Formula	Space group	Case	measured	Method	Remark	Result
ε-Fe$_3$Ge	-	-3.6% biaxial strain in the (0001) plane, other dimensions held	unstrained Fe3Ge (Ni3Sn type, P63/mmc): saturation moment per atom 1.43 μB	GGA-PBEsol	-	magnetization M 1.28 Bohr magnetons per atom
BaZrN$_2$	I$\bar{4}$2d, tetragonal	-	-	GGA-PBEsol	doubtful	effective mass of electrons 0.40 m_0